Computed values

[r2SCAN+rVV10] SiSb₄Te₇ in P3̄m1 (remark: doubtful: the gap is so narrow that the bands may be inverted): electron effective mass m* = 0.10 m₀
[r²SCAN] WMoO₆ in R3m, -1% isotropic strain within the (0001) plane: electron effective mass m* = 0.79 m₀
[rVV10] C₂₀Cl₁₄N₄ in P1̄, pressurized to 3 GPa: electron effective mass m* = 1.59 m₀
[r²SCAN] InGaCl6 in C2: electron effective mass m* = 0.61 m₀
[LDA] KIrTe2 in R-3m: electron effective mass m* = 0.22 m₀
[r²SCAN] Au₅YS₄ in P1̄: electron effective mass m* = 0.45 m₀
[BLYP+D3(BJ)] Mg₂SnSiAs₄ in I4̄, -2% isotropic strain within the (100) plane: electron effective mass m* = 0.11 m₀
[LDA] C₃₄H₄₄ in P1̄, pressurized to 1.5 GPa: electron effective mass m* = 3.43 m₀
[r²SCAN] Zn₇Se₅Te₂ in R3m: electron effective mass m* = 0.12 m₀
[HSE] RbSbSeTe in R3m, at the lattice parameters of KSbSeTe: electron effective mass m* = 0.17 m₀
[HSE] Sr₄Bi₂Se in I4/mmm: electron effective mass m* = 0.07 m₀
[r²SCAN] InGaS₃ in P6₃/mmc: electron effective mass m* = 0.07 m₀
[GGA-PBEsol] Ge₃Si₃N₈ in C2: electron effective mass m* = 0.37 m₀
[GGA-PBEsol] Rb₂AuBi in Cmcm: electron effective mass m* = 0.20 m₀
[GGA-PBEsol] Ca₂BiTaO₆ in C2/m: electron effective mass m* = 0.48 m₀
[LDA] FeSn₂C₆P₆ in P3̄1m (remark: doubtful: the gap is so narrow that the bands may be inverted): electron effective mass m* = 0.29 m₀
[EV93] Mg2MnCdSeTe3 in Pm (remark: not the ground state): electron effective mass m* = 2.34 m₀
[GGA-PBEsol] SnZrO3 in Amm2, +1% biaxial strain in the (010) plane, other dimensions held: electron effective mass m* = 0.37 m₀
[N12-SX] Li₃AcAs₂ in P3̄m1: electron effective mass m* = 0.28 m₀
[r2SCAN+D3(BJ)] SiI₃ (hexaiododisilane) in R3̄: electron effective mass m* = 1.02 m₀
[GGA-PBEsol] CrGe₂ in P6₂22 (remark: doubtful: the gap is so narrow that the bands may be inverted): electron effective mass m* = 0.98 m₀
[rVV10] ScOBr in C2/m, on the lattice of ScOI (remark: doubtful): electron effective mass m* = 1.86 m₀
[BLYP+D3(BJ)] GaB₄As₃PSb in P1, pressurized to 3 GPa (remark: doubtful): electron effective mass m* = 0.32 m₀
[r2SCAN+D4] C₄H₉PO₄S in Pc: electron effective mass m* = 2.97 m₀